DFT results

We ran r2SCAN+rVV10 on the reaction HfCp(NMe2)3 → C11H22HfN3* + H* (by C-H scission; HfCp(NMe2)3 = (cyclopentadienyl)tris(dimethylamido)hafnium) at a full inhibitor layer of pivalic acid (bound by tBuCOOH → C5H9O2* + ½ H2; 3.8 per nm²) on bare Ru(0001) (1.57 nm² cell) and found that its reacting C-H distance at the transition state is 1.84 Å, its reacting H-Ru distance at the transition state is 1.75 Å and its reacting C-Ru distance at the transition state is 3.36 Å.
When the reaction HfCp(NMe2)3 → C11H22HfN3* + H* (by C-H scission; HfCp(NMe2)3 = (cyclopentadienyl)tris(dimethylamido)hafnium) at a full inhibitor layer of trimethylamine (bound by NMe3 → C3H8N* + ½ H2; 3.4 per nm²) on W (110), bare (lateral cell area: 1.48 nm²) is calculated with r2SCAN+rVV10 (remark: the inhibitors move aside, over an unknown barrier), the reacting C-H distance at the transition state is 1.67 Å, the reacting H-W distance at the transition state is 2.31 Å and the reacting C-W distance at the transition state is 2.61 Å.
We ran r2SCAN+rVV10 on the reaction Hf(NMe2)4 → C8H23HfN4* + H* (by C-H scission; Hf(NMe2)4 = tetrakis(dimethylamido)hafnium) at a full inhibitor layer of trichloro(propyl)silane (bound by Si(nPr)Cl3 → SiC3H7Cl2* + Cl*; 2.0 per nm²) on bare Cu(111) (1.48 nm² cell) (remark: an unconfirmed saddle; the inhibitors move aside, over an unknown barrier) and found that its reacting C-H distance at the transition state is 1.59 Å, its reacting H-Cu distance at the transition state is 2.04 Å and its reacting C-Cu distance at the transition state is 2.82 Å.